Computed values

Within DFT-LDA, CaMgAu2 [P4/mmm] is found to have a density of states within about 0.4 eV of the Fermi energy of 0.397 states/eV per atom. Within HSE06+D3(BJ), TaB2F8 [C2/m] (remark: without LO-TO splitting) is found to have a highest Γ-point phonon frequency of 1292 1/cm. Mg5InGa [P4/mmm] was studied in DFT (PBEsol), where its Voigt–Reuss–Hill shear modulus equals 22.81 GPa, its E_Hill equals 57.88 GPa, its second-order elastic constant C11 equals 74.54 GPa, its second-order elastic constant C12 equals 21.17 GPa, its second-order elastic constant C13 equals 29.83 GPa and its second-order elastic constant C33 equals 65.21 GPa. Within DFT (PBEsol), YInGaAlAs4 [Pm] is found to have a mean atomic volume of 26.4 Å³/atom. Within B3PW91, MgTiN2 [R-3m] (pressurized to 4.5 GPa) is found to have a theoretical Eg (direct) of 2.939 eV. Within OFR2, Zr2CSb [P6_3/mmc] is found to have a ΔEf of -0.93 eV per atom. Al2SnTe [I-42d] was studied in DFT (PBEsol), where its ΔEf equals -0.06 eV per atom. CdZn4Te5 [P3m1] (under biaxial strain of +2% in the (0001) plane, other dimensions fixed) was studied in DD-RSH-CAM, where its theoretical Eg (direct) equals 2.083 eV. Within r2SCAN meta-GGA, Ca2SiTe4 [I-42m] (remark: without LO-TO splitting) is found to have a highest Γ-point phonon frequency of 364 1/cm. Within SevenNet-0+D3(BJ) (machine-learned potential), CsNaAg2Te2 [P-3m1] is found to have a lowest q = 0 optical phonon frequency ν_opt (minus sign if imaginary) of 37.29 1/cm. Ba2AuO2Br [R-3m] was studied in r2SCAN meta-GGA, where its static dielectric constant equals 8.4. Zr3S2Se4 [P-3m1] was studied in DFT-LDA (remark: doubtful: it includes the strain energy of another functional's geometry), where its ΔEf equals -1.44 eV per atom.